Calculated properties

compound & space group & system & functional & remark & result \\
\hline
Ga1 In1 O4 Zn1 & P2/m, No. 10 & point defect N$_{\mathrm{i}}$, Ga and Zn ordered in rows, charge +3, atom: In with 6 O at 2.09 to 2.37 Å and 1 N at 2.33 Å, 2.3 Å from the defect & HSE06 ΔSCF on r²SCAN geometries & such values missed their lab check, which had only other elements & In 3d XPS chemical shift vs. the equivalent site in the defect-free crystal 1.02 eV; In 3d binding energy minus its site-averaged value in the defect-free lattice 1.00 eV \\
amorphous oxide with a metal composition of In:Ga:Zn = 2:1:2 & - & In atom (with a share of the trapped electrons; neighbours O at 2.10, 2.23, 2.36 and 2.37 Å; nearest metal Zn at 2.81 Å; 5.36 Å from the defect) at interstitial H (charge -1; as a hydroxyl; nearest metals Ga at 2.5 Å, Ga at 2.6 Å, Zn at 2.7 Å, Zn at 2.7 Å and Zn at 3.0 Å) & HSE06 ΔSCF on r²SCAN geometries & not checked against measurements; a learned potential made the glass; it may ionize in a larger cell; metals trap two of the electrons, and in HSE06 such forms are almost never as stable as charge +1; includes a lasting rearrangement of the glass; without the cell's charged background, about 0.2 eV higher per unit of positive charge & ΔE$_{B}$(In 3d) with respect to the pristine-film In average -0.71 eV \\
amorphous oxide with a metal composition of In:Ga:Zn = 2:1:1 & - & In atom (neighbours O at 2.06, 2.09, 2.12 and 2.30 Å; H at 1.85 Å; nearest metal Ga at 3.11 Å; 1.85 Å from the defect) at an O vacancy holding two H (charge 0; as two H on metals; the missing O was bonded to 4 In; nearest metals In at 1.9 Å, In at 2.4 Å, In at 2.6 Å, In at 3.5 Å and In at 3.6 Å) & HSE06 ΔSCF on r²SCAN geometries & not checked against measurements; a learned potential made the glass; includes a lasting rearrangement of the glass & ΔE$_{B}$(In 3d) with respect to the pristine-film In average 0.13 eV \\
non-crystalline In$_{2}$O$_{3}$ & - & In atom (with a share of the trapped electrons; neighbours O at 2.01, 2.15 and 2.17 Å; nearest metal In at 2.73 Å; 5.79 Å from the defect) at interstitial H (charge -1; as a hydroxyl; nearest metals In at 2.6 Å, In at 2.7 Å, In at 2.8 Å, In at 2.9 Å and In at 3.0 Å) & LAK ΔSCF on r²SCAN geometries & not checked against measurements; a learned potential made the glass; metals trap two of the electrons, and in HSE06 such forms are almost never as stable as charge +1; includes a lasting rearrangement of the glass; without the cell's charged background, about 0.2 eV higher per unit of positive charge & ΔE$_{B}$(In 3d) with respect to the pristine-film In average 0.01 eV \\
amorphous oxide with a metal composition of In:Ga:Zn = 4:2:3 & - & In atom (neighbours O at 2.12, 2.13, 2.15 and 2.22 Å; H at 1.87 Å; nearest metal In at 3.10 Å; 1.87 Å from the defect) at an O vacancy holding one H (charge +1; as H on metal; the missing O was bonded to 2 In and 1 Zn; nearest metals In at 2.0 Å, Zn at 2.1 Å, In at 2.1 Å, Ga at 3.5 Å and In at 3.5 Å) & HSE06 ΔSCF on r²SCAN geometries & not checked against measurements; a learned potential made the glass; without the cell's charged background, about 0.2 eV higher per unit of positive charge & ΔE$_{B}$(In 3d) with respect to the pristine-film In average 0.71 eV \\
amorphous oxide with a metal composition of In:Ga:Zn = 3:1:2 & - & In atom (neighbours O at 2.11, 2.13, 2.27, 2.30 and 2.34 Å; H at 1.85 Å; nearest metal Zn at 3.05 Å; 1.85 Å from the defect) at an O vacancy holding one H (charge -1; as H on metal; the missing O was bonded to 4 In; nearest metals In at 1.9 Å, In at 2.0 Å, In at 2.3 Å, In at 2.3 Å and Ga at 3.5 Å) & r²SCAN ΔSCF & not checked against measurements; a learned potential made the glass; metals trap two of the electrons, and in HSE06 such forms are almost never as stable as charge +1; without the cell's charged background, about 0.2 eV higher per unit of positive charge & ΔE$_{B}$(In 3d) with respect to the pristine-film In average 0.12 eV \\
amorphous In-Ga-Zn oxide (In:Ga:Zn = 5:1:6) & - & In atom (with a share of the trapped electrons; neighbours O at 2.10, 2.23, 2.31 and 2.47 Å; nearest metal Zn at 2.65 Å; 2.6 Å from the defect) at interstitial H (charge -1; as a hydroxyl; nearest metals Zn at 2.5 Å, In at 2.6 Å, In at 2.6 Å, Ga at 2.7 Å and Zn at 2.9 Å) & r²SCAN ΔSCF & not checked against measurements; a learned potential made the glass; it may ionize in a larger cell; metals trap two of the electrons, and in HSE06 such forms are almost never as stable as charge +1; without the cell's charged background, about 0.2 eV higher per unit of positive charge & ΔE$_{B}$(In 3d) with respect to the pristine-film In average -0.59 eV \\
amorphous oxide with a metal composition of In:Ga:Zn = 4:1:1 & - & In atom (neighbours O at 2.13, 2.17, 2.21, 2.22, 2.23 and 2.25 Å; nearest metal Zn at 3.07 Å; 2.38 Å from the defect) at interstitial H (charge +1; as a hydroxyl; nearest metals In at 2.4 Å, In at 2.6 Å, In at 2.7 Å, Zn at 2.7 Å and In at 3.1 Å) & HSE06 ΔSCF on r²SCAN geometries & not checked against measurements; a learned potential made the glass; without the cell's charged background, about 0.2 eV higher per unit of positive charge & ΔE$_{B}$(In 3d) with respect to the pristine-film In average 0.32 eV \\
ZB InP & - & point defect Zr$_{\mathrm{In}}$, charge +1, atom: In with 4 P at 2.55 to 2.60 Å, 4.2 Å from the defect & HSE06 ΔSCF on r²SCAN geometries & such values missed their lab check, which had only other elements; one k-point can split like atoms by about 0.3 eV & E$_{B}$(In 3d) − E$_{B}$(In 3d, perfect crystal) 0.29 eV \\
amorphous oxide with a metal composition of In:Ga:Zn = 1:3:2 & - & In atom (with a share of the trapped electrons; neighbours O at 2.20, 2.30 and 2.45 Å; nearest metal Ga at 3.03 Å; 2.65 Å from the defect) at interstitial H (charge -1; as a hydroxyl; nearest metals Zn at 2.4 Å, In at 2.7 Å, In at 2.8 Å, Ga at 2.8 Å and Ga at 3.0 Å) & LAK ΔSCF on r²SCAN geometries & not checked against measurements; a learned potential made the glass; it may ionize in a larger cell; metals trap two of the electrons, and in HSE06 such forms are almost never as stable as charge +1; without the cell's charged background, about 0.2 eV higher per unit of positive charge & ΔE$_{B}$(In 3d) with respect to the pristine-film In average -0.64 eV \\
amorphous indium-gallium oxide (3:1 In:Ga) & - & nearest metal to an H on metal at an O vacancy holding one H (charge +1) & LAK ΔSCF on r²SCAN geometries & not checked against measurements; a learned potential made the glass; without the cell's charged background, about 0.2 eV higher per unit of positive charge; some sites include a lasting rearrangement of the glass & In 3d core-level shift (CLS) averaged over 5 In sites and referenced to the mean In binding energy in the defect-free film 0.26 eV; minimum In 3d core-level binding-energy shift over 5 In sites (relative to the In mean in the defect-free film) 0.14 eV; In 3d core-level binding energy shift relative to the In average in the defect-free film (maximum over 5 sites where the atom is In) 0.42 eV \\
amorphous oxide with a metal composition of In:Ga:Zn = 5:1:3 & - & In atom (neighbours O at 2.03, 2.03, 2.09, 2.34 and 2.40 Å; nearest metal Ga at 3.03 Å; 3.08 Å from the defect) at interstitial H (charge +1; as a hydroxyl; nearest metals Zn at 2.4 Å, In at 2.7 Å, In at 2.9 Å, In at 2.9 Å and In at 2.9 Å) & LAK ΔSCF on r²SCAN geometries & not checked against measurements; a learned potential made the glass; includes a lasting rearrangement of the glass; without the cell's charged background, about 0.2 eV higher per unit of positive charge & ΔE$_{B}$(In 3d) with respect to the pristine-film In average 0.21 eV \\
amorphous oxide with a metal composition of In:Ga:Zn = 10:1:1 & - & In atom (with a share of the trapped electrons; neighbours O at 2.13, 2.15, 2.18 and 2.59 Å; nearest metal In at 2.91 Å; 4.44 Å from the defect) at interstitial H (charge -1; as a hydroxyl; nearest metals Ga at 2.4 Å, In at 2.4 Å, Zn at 2.6 Å, In at 2.8 Å and In at 3.1 Å) & HSE06 ΔSCF on r²SCAN geometries & not checked against measurements; a learned potential made the glass; metals trap two of the electrons, and in HSE06 such forms are almost never as stable as charge +1; includes a lasting rearrangement of the glass; without the cell's charged background, about 0.2 eV higher per unit of positive charge & ΔE$_{B}$(In 3d) with respect to the pristine-film In average -0.24 eV \\
amorphous oxide with a metal composition of In:Ga:Zn = 2:2:1 & - & In atom (with a share of the trapped electrons; neighbours O at 2.18, 2.23, 2.27, 2.29 and 2.42 Å; nearest metal Ga at 2.64 Å; 2.75 Å from the defect) at interstitial H (charge -1; as a hydroxyl; nearest metals Zn at 2.3 Å, Ga at 2.4 Å, Ga at 2.4 Å, In at 2.8 Å and In at 2.9 Å) & LAK ΔSCF on r²SCAN geometries & not checked against measurements; a learned potential made the glass; it may ionize in a larger cell; metals trap two of the electrons, and in HSE06 such forms are almost never as stable as charge +1; without the cell's charged background, about 0.2 eV higher per unit of positive charge & ΔE$_{B}$(In 3d) with respect to the pristine-film In average -0.42 eV \\